With DFT-PBEsol, we obtain for a two-dimensional structure of FeNi3I4Br4 (remark: doubtful: the cell and its end members may not have kept one structure) an alloy formation energy referenced to the corresponding NiIBr and FeIBr sheets of 5.488 meV atom⁻¹. With PBE+U, we obtain for SrZrNi4P4 in C2/m a density of states within about 0.4 eV of the Fermi energy of 0.299 states/eV per atom. With hybrid DFT (HSE06), we obtain for a neutral silver vacancy defect (Vac_{Ag}) (next to 6 Br) in Ag3IBr2 in P-3m1 (periodic cell with 24 atoms) a calculated width of the largest electronic gap close to EF of 1.933 eV, a calculated ε(lowest unoccupied) − ε(highest occupied) of 0.000 eV and a max. atomic spin moment ms of 0.144 Bohr magnetons. With DFT-PBE, we obtain for Ti substituting for Nb (site 3 of 3) in NbWCN in P3m1 (11.1% Ti) a cell parameter a of 2.961 Å, a unit-cell parameter c of 17.17 Å, a ⟨d⟩ from the doped site to its 6 NNs of 2.262 Å and an atomic volume change ΔΩ/Ω0 of -0.436 %. Calculations on a (100)-oriented surface of orthorhombic Cu2GeSe3 (d_slab = 6.0 Å) with SevenNet-l3i5 (machine-learned potential) yield a surface energy of 0.3 J/m2. Calculations on InGa3Al2As2Sb4 in C2 with DFT (r2SCAN) yield a density of states within about 0.4 eV of the Fermi energy of 0.348 states/eV per atom. Calculations on Ag9Ga2Sn in P-3m1 with DFT (r2SCAN) yield a ρ of 9.660 g/cm^3, an average distance from each atom to its closest neighbor of 2.874 Å, a cell parameter a of 5.869 Å, a unit-cell parameter c of 7.082 Å, an average distance d_avg from Ga to the 12 nearest atoms of 2.908 Å and an average distance d_avg from Sn to the 12 nearest atoms of 2.945 Å. Calculations on a (11-20)-oriented surface of ZnGeN2 in R3m (d_slab = 6.4 Å) with DFT-PBEsol yield an average distance from each atom to its closest neighbor of 1.849 Å, a z_max − z_min of the slab's atomic positions of 5.326 Å and a smallest interatomic separation of 1.765 Å. Calculations on a (100)-oriented surface of ZrHf3O8 in Cmmm (d_slab = 3.4 Å) with DFT (r2SCAN) yield a calculated band gap of 0.0 eV. Calculations on Hf2Zr3N5 in C2/m with SevenNet-0 (machine-learned potential) yield a K0 of 268 GPa. Measurements on Ag (Fm-3m) find a mean surface energy of 1.14 J/m² (crystal-vapor). With MEAM (force field), we obtain for a (0001)-oriented surface of 4H-Ag (d_slab = 7.0 Å) a surface energy of 0.8 J/m2. Calculations on a (100)-oriented surface of theta-Al2Cu in I4/mcm (d_slab = 5.9 Å) with AM05 yield a density of states within about 0.2 eV of the Fermi energy of 0.406 states/eV per atom.